Simulation summary

At the r2SCAN level, C49 ZrSi2 (pressure: 20 GPa) shows a DOS within ~0.2 eV of EF of 0.165 states/eV per atom.
According to HSE03, PdP2 (palladium phosphide) (space group Pa-3, no. 205) (using the NiP2 cell parameters) has a computed bandgap of 0.77 eV. As measured, unstrained PdP2 (C2/c) has a band gap of 0.65 eV.
According to TASK, ZnHfO3 (zinc hafnium oxide) (space group R3c, no. 161) (remark: doubtful) has a hole effective mass (harmonic mean over directions) of 3.149 m_e.
At the rev-vdW-DF2 level, HgClI (space group P2_1/m, no. 11) (using the CdClI cell parameters) shows a computed lowest direct band-gap energy E_dir of 1.255 eV.
At the rev-vdW-DF2 level, Li2GeCl4 (space group I4/mmm) shows an average volume per atom of 25.1 Å³ per atom.
According to r²SCAN+rVV10, CoZr4N5 (space group I4/m) (spins alternating (101) planes) (remark: doubtful: it includes the strain energy of another functional's geometry) has a ΔE vs. the FM-initialized calculation of -18.47 meV per Co atom.
At the HSE06 level, BaPbTiNbO6 (space group I4/mmm, no. 139) (pressure: 4.5 GPa) shows a DOS within ~0.4 eV of EF of 0.179 states/eV per atom.
At the PBEsol level, Co2OS (space group Pmmn) shows an average volume per atom of 10.1 Å³ per atom.
At the revTPSS level, PdCu5P (space group P4/mmm) shows a DOS within ~0.2 eV of EF of 0.420 states/eV per atom.
At the SevenNet-l3i5 (machine-learned potential) level, the Fe-Co-Pt compound Fe5CoPt4 (space group Cmmm, no. 65) shows a ΔHf of -0.25 eV/atom.
According to PET-OMAD-S+D3(BJ) (machine-learned potential), Sr2CaBr6 (strontium calcium bromide) (space group C2/m, no. 12) (uniaxially strained by -0.75% along [001]) has an average volume per atom of 31.3 Å³ per atom.
At the N12 level, the Ba-Ir-Au-In compound Ba2IrAuIn4 (space group Amm2, no. 38) shows a computed bandgap of 0.00 eV.
At the PBEsol level, Ag2GeSSe2 (space group Cmc2_1, no. 36) shows a ΔHf of -0.17 eV/atom.
At the RPA@r²SCAN level, MoRuCu (space group I4mm) shows a ΔHf of 0.17 eV/atom.
At the MACE-MPA-0 (machine-learned potential) level, the Co-Ag-Ni compound Co3AgNi4 (space group P4/mmm, no. 123) shows a Hill shear modulus of 90.12 GPa, a Young's modulus (Voigt–Reuss–Hill average) of 232.5 GPa, an elastic modulus C11 of 342.1 GPa, an elastic modulus C12 of 75.22 GPa, an elastic modulus C13 of 140.5 GPa and an elastic modulus C33 of 264.5 GPa.
According to HSE06, monoclinic HfO2 (space group P21/c) (+4.5% shear strain between [010] and [001]) has a ⟨dNN⟩ of 2.057 Å, a shortest O–X distance (X in the first shell) of 2.021 Å and a maximum first-shell O–neighbour separation r_max of 2.301 Å.